Relaxed structures from a DFT study of Al(CH3CH(CH2)CH3) adsorbed on Al/Ru-terminated RuAl(110)

They can include metastable forms and reference structures, such as a clean host or a free molecule. Learned potentials proposed many of the starting structures, and made any amorphous part.

A slab (Al33C4H9Ru32), relaxed in rev-vdW-DF2 with the first 32 atoms held:
78
Lattice="10.3674 0 0 -3.4558 9.7744 0 0 0 25" pbc="T T F"
Ru 0.864 1.222 6
Al 3.456 1.222 6
Ru 6.048 1.222 6
Al 8.639 1.222 6
Al 0 3.665 6
Ru 2.592 3.665 6
Al 5.184 3.665 6
Ru 7.776 3.665 6
Ru -0.864 6.109 6
Al 1.728 6.109 6
Ru 4.32 6.109 6
Al 6.912 6.109 6
Al -1.728 8.553 6
Ru 0.864 8.553 6
Al 3.456 8.553 6
Ru 6.048 8.553 6
Al 0 0 8.116
Ru 2.592 0 8.116
Al 5.184 0 8.116
Ru 7.776 0 8.116
Ru -0.864 2.444 8.116
Al 1.728 2.444 8.116
Ru 4.32 2.444 8.116
Al 6.912 2.444 8.116
Al -1.728 4.887 8.116
Ru 0.864 4.887 8.116
Al 3.456 4.887 8.116
Ru 6.048 4.887 8.116
Ru -2.592 7.331 8.116
Al 0 7.331 8.116
Ru 2.592 7.331 8.116
Al 5.184 7.331 8.116
Ru 0.865 1.221 10.211
Al 3.456 1.221 10.221
Ru 6.047 1.223 10.21
Al 8.64 1.222 10.219
Al -0.006 3.656 10.177
Ru 2.596 3.663 10.214
Al 5.19 3.661 10.207
Ru 7.775 3.665 10.21
Ru -0.866 6.112 10.215
Ru 4.322 6.105 10.214
Al 6.912 6.108 10.221
Al -1.733 8.556 10.207
Ru 0.86 8.553 10.215
Al 3.462 8.561 10.178
Ru 6.05 8.553 10.209
Al 1.728 6.109 10.255
Al 5.149 0.027 12.347
Al 10.332 0.027 12.345
Al 6.951 2.417 12.344
Ru -0.833 2.485 12.299
Ru 4.345 2.462 12.304
Ru 0.813 4.813 12.347
Al 3.433 4.9 12.304
Ru 6.038 4.857 12.305
Al 0.024 7.312 12.312
Al 5.225 7.306 12.341
Ru -2.58 7.36 12.305
Ru 4.293 9.733 12.299
Ru -0.886 9.753 12.305
Al 1.766 2.416 12.354
Al 8.603 4.912 12.353
Ru 2.644 7.401 12.35
Al 1.728 6.088 14.236
H 4.432 5.609 15.398
H 3.615 8.079 15.406
C 1.764 6.112 16.22
C 4.227 5.572 16.484
H 0.948 6.788 16.537
C 3.463 7.976 16.497
H 1.475 5.098 16.55
H 3.974 4.531 16.741
H 2.667 8.679 16.787
C 3.098 6.535 16.859
H 5.165 5.832 16.998
H 4.395 8.29 16.992
H 2.972 6.487 17.959

A slab (Al33C4H9Ru32), relaxed in rev-vdW-DF2 with the first 32 atoms held:
78
Lattice="10.3674 0 0 -3.4558 9.7744 0 0 0 25" pbc="T T F"
Ru 0.864 1.222 6
Al 3.456 1.222 6
Ru 6.048 1.222 6
Al 8.639 1.222 6
Al 0 3.665 6
Ru 2.592 3.665 6
Al 5.184 3.665 6
Ru 7.776 3.665 6
Ru -0.864 6.109 6
Al 1.728 6.109 6
Ru 4.32 6.109 6
Al 6.912 6.109 6
Al -1.728 8.553 6
Ru 0.864 8.553 6
Al 3.456 8.553 6
Ru 6.048 8.553 6
Al 0 0 8.116
Ru 2.592 0 8.116
Al 5.184 0 8.116
Ru 7.776 0 8.116
Ru -0.864 2.444 8.116
Al 1.728 2.444 8.116
Ru 4.32 2.444 8.116
Al 6.912 2.444 8.116
Al -1.728 4.887 8.116
Ru 0.864 4.887 8.116
Al 3.456 4.887 8.116
Ru 6.048 4.887 8.116
Ru -2.592 7.331 8.116
Al 0 7.331 8.116
Ru 2.592 7.331 8.116
Al 5.184 7.331 8.116
Ru 0.868 1.22 10.215
Al 3.461 1.218 10.207
Ru 6.047 1.222 10.211
Al 8.633 1.212 10.176
Ru 2.594 3.661 10.215
Al 5.183 3.665 10.221
Ru 7.772 3.668 10.214
Ru -0.868 6.11 10.214
Al 1.734 6.117 10.179
Ru 4.321 6.109 10.21
Al 6.906 6.113 10.207
Al -1.728 8.553 10.221
Ru 0.864 8.554 10.209
Al 3.456 8.553 10.219
Ru 6.048 8.552 10.21
Al 0 3.665 10.255
Ru 2.617 0.02 12.305
Ru 7.805 0.042 12.299
Ru 4.308 2.415 12.305
Ru 9.452 2.37 12.347
Al 1.703 2.459 12.312
Al -1.707 4.869 12.304
Al 3.493 4.863 12.348
Ru 6.057 4.917 12.304
Ru 2.563 7.291 12.299
Ru 7.752 7.31 12.306
Al -0.036 7.36 12.342
Al 5.146 7.359 12.343
Al 1.766 9.749 12.345
Al 6.874 2.469 12.354
Ru 0.914 4.958 12.351
Al -3.419 9.747 12.353
Al -0.018 3.656 14.236
H -1.474 5.976 15.407
H 1.124 6.143 15.435
C -0.005 3.685 16.22
H -0.833 3.029 16.546
H 0.931 3.187 16.533
C -1.441 5.757 16.491
C 1.073 5.962 16.524
H 8.058 5.122 16.728
H 2.022 5.492 16.824
C -0.125 5.075 16.869
H -1.564 6.715 17.018
H 1.003 6.941 17.021
H -0.128 4.931 17.968

A slab (Al33C4H9Ru32), relaxed in rev-vdW-DF2 with the first 32 atoms held:
78
Lattice="10.3674 0 0 -3.4558 9.7744 0 0 0 25" pbc="T T F"
Ru 0.864 1.222 6
Al 3.456 1.222 6
Ru 6.048 1.222 6
Al 8.639 1.222 6
Al 0 3.665 6
Ru 2.592 3.665 6
Al 5.184 3.665 6
Ru 7.776 3.665 6
Ru -0.864 6.109 6
Al 1.728 6.109 6
Ru 4.32 6.109 6
Al 6.912 6.109 6
Al -1.728 8.553 6
Ru 0.864 8.553 6
Al 3.456 8.553 6
Ru 6.048 8.553 6
Al 0 0 8.116
Ru 2.592 0 8.116
Al 5.184 0 8.116
Ru 7.776 0 8.116
Ru -0.864 2.444 8.116
Al 1.728 2.444 8.116
Ru 4.32 2.444 8.116
Al 6.912 2.444 8.116
Al -1.728 4.887 8.116
Ru 0.864 4.887 8.116
Al 3.456 4.887 8.116
Ru 6.048 4.887 8.116
Ru -2.592 7.331 8.116
Al 0 7.331 8.116
Ru 2.592 7.331 8.116
Al 5.184 7.331 8.116
Ru 0.86 1.224 10.214
Al 3.462 1.231 10.176
Ru 6.048 1.221 10.21
Al 8.634 1.226 10.207
Al 0 3.666 10.221
Ru 2.591 3.666 10.211
Al 5.183 3.665 10.219
Ru 7.776 3.664 10.21
Ru -0.859 6.109 10.215
Al 1.733 6.105 10.207
Ru 4.318 6.109 10.209
Al 6.905 6.101 10.179
Ru 0.866 8.549 10.215
Al 3.456 8.553 10.221
Ru 6.046 8.556 10.214
Al -1.728 8.553 10.255
Ru 7.787 0.029 12.305
Ru 2.644 0.073 12.348
Ru 4.289 2.401 12.299
Ru 9.478 2.425 12.305
Al 6.872 2.469 12.343
Al -1.692 4.859 12.347
Ru 0.886 4.908 12.305
Al 3.492 4.859 12.344
Ru 6.075 4.927 12.299
Al -0.023 7.349 12.311
Ru 2.581 7.301 12.305
Al 5.144 7.355 12.341
Al -3.432 9.761 12.305
Al 1.69 2.471 12.354
Ru 7.725 7.26 12.35
Al 1.766 9.749 12.353
Al -1.724 8.573 14.235
H 6.831 6.501 15.383
H 5.925 8.939 15.424
C -1.753 8.521 16.219
C 6.988 6.591 16.475
H -0.909 7.873 16.521
C 6.136 8.964 16.509
H -1.5 9.541 16.563
H 7.812 5.913 16.746
H 9.808 0.235 16.782
C 7.302 8.038 16.859
H 6.073 6.233 16.972
H 5.212 8.66 17.025
H 7.434 8.071 17.959

A slab (Al33C4H9Ru32), relaxed in rev-vdW-DF2 with the first 32 atoms held:
78
Lattice="10.3674 0 0 -3.4558 9.7744 0 0 0 25" pbc="T T F"
Ru 0.864 1.222 6
Al 3.456 1.222 6
Ru 6.048 1.222 6
Al 8.639 1.222 6
Al 0 3.665 6
Ru 2.592 3.665 6
Al 5.184 3.665 6
Ru 7.776 3.665 6
Ru -0.864 6.109 6
Al 1.728 6.109 6
Ru 4.32 6.109 6
Al 6.912 6.109 6
Al -1.728 8.553 6
Ru 0.864 8.553 6
Al 3.456 8.553 6
Ru 6.048 8.553 6
Al 0 0 8.116
Ru 2.592 0 8.116
Al 5.184 0 8.116
Ru 7.776 0 8.116
Ru -0.864 2.444 8.116
Al 1.728 2.444 8.116
Ru 4.32 2.444 8.116
Al 6.912 2.444 8.116
Al -1.728 4.887 8.116
Ru 0.864 4.887 8.116
Al 3.456 4.887 8.116
Ru 6.048 4.887 8.116
Ru -2.592 7.331 8.116
Al 0 7.331 8.116
Ru 2.592 7.331 8.116
Al 5.184 7.331 8.116
Ru 0.86 1.224 10.214
Al 3.462 1.231 10.177
Ru 6.048 1.221 10.21
Al 8.634 1.226 10.207
Al 0 3.666 10.221
Ru 2.591 3.666 10.211
Al 5.183 3.665 10.219
Ru 7.776 3.664 10.21
Ru -0.86 6.109 10.215
Al 1.733 6.105 10.207
Ru 4.318 6.109 10.209
Al 6.905 6.101 10.179
Ru 0.866 8.549 10.216
Al 3.455 8.553 10.221
Ru 6.045 8.556 10.213
Al -1.728 8.553 10.255
Ru 7.786 0.029 12.306
Ru 2.643 0.074 12.348
Ru 4.289 2.401 12.299
Ru 9.478 2.425 12.304
Al 6.872 2.47 12.344
Al -1.693 4.86 12.347
Ru 0.886 4.909 12.306
Al 3.492 4.86 12.344
Ru 6.074 4.928 12.299
Al -0.024 7.35 12.313
Ru 2.58 7.301 12.305
Ru 7.724 7.26 12.35
Al 5.143 7.355 12.34
Al -3.433 9.762 12.303
Al 1.69 2.471 12.354
Al 1.765 9.749 12.354
Al -1.731 8.576 14.236
H 6.748 6.571 15.385
H 5.919 9.039 15.393
C -1.78 8.539 16.22
C 6.893 6.668 16.478
H -0.962 7.865 16.536
C 6.122 9.069 16.48
H -1.497 9.553 16.558
H 9.827 0.334 16.743
H 7.689 5.965 16.767
C 7.253 8.107 16.85
H 5.959 6.348 16.965
H 5.184 8.803 16.991
H 7.375 8.146 17.951

A slab (Al33C4H9Ru32), relaxed in rev-vdW-DF2 with the first 32 atoms held:
78
Lattice="10.3674 0 0 -3.4558 9.7744 0 0 0 25" pbc="T T F"
Ru 0.864 1.222 6
Al 3.456 1.222 6
Ru 6.048 1.222 6
Al 8.639 1.222 6
Al 0 3.665 6
Ru 2.592 3.665 6
Al 5.184 3.665 6
Ru 7.776 3.665 6
Ru -0.864 6.109 6
Al 1.728 6.109 6
Ru 4.32 6.109 6
Al 6.912 6.109 6
Al -1.728 8.553 6
Ru 0.864 8.553 6
Al 3.456 8.553 6
Ru 6.048 8.553 6
Al 0 0 8.116
Ru 2.592 0 8.116
Al 5.184 0 8.116
Ru 7.776 0 8.116
Ru -0.864 2.444 8.116
Al 1.728 2.444 8.116
Ru 4.32 2.444 8.116
Al 6.912 2.444 8.116
Al -1.728 4.887 8.116
Ru 0.864 4.887 8.116
Al 3.456 4.887 8.116
Ru 6.048 4.887 8.116
Ru -2.592 7.331 8.116
Al 0 7.331 8.116
Ru 2.592 7.331 8.116
Al 5.184 7.331 8.116
Ru 0.86 1.223 10.215
Al 3.462 1.231 10.177
Ru 6.048 1.221 10.211
Al 8.634 1.225 10.207
Al 0 3.665 10.221
Ru 2.591 3.666 10.21
Al 5.183 3.665 10.22
Ru 7.776 3.663 10.209
Ru -0.86 6.109 10.214
Al 1.733 6.105 10.207
Ru 4.318 6.109 10.209
Al 6.905 6.1 10.178
Ru 0.867 8.55 10.215
Al 3.456 8.553 10.221
Ru 6.046 8.557 10.215
Al -1.728 8.553 10.256
Ru 7.788 0.028 12.305
Ru 4.289 2.4 12.299
Ru 9.478 2.423 12.305
Al 6.873 2.468 12.344
Al -1.691 4.857 12.339
Ru 0.887 4.907 12.305
Al 3.493 4.859 12.343
Ru 6.076 4.926 12.298
Al -0.021 7.348 12.305
Ru 2.582 7.3 12.305
Ru 7.724 7.258 12.348
Al 5.144 7.355 12.345
Al -3.431 9.759 12.311
Ru 2.643 0.072 12.35
Al 1.691 2.47 12.354
Al 1.766 9.748 12.354
Al -1.712 8.56 14.236
H 7.202 6.194 15.329
H -0.573 6.051 15.418
C -1.78 8.489 16.218
C 7.218 6.361 16.423
C -0.63 6.248 16.504
H -2.653 9.101 16.514
H -0.886 9.025 16.584
H 6.322 6.945 16.681
H 0.298 6.761 16.8
C -1.867 7.084 16.839
H 7.138 5.376 16.909
H -0.656 5.271 17.009
H -1.897 7.208 17.94
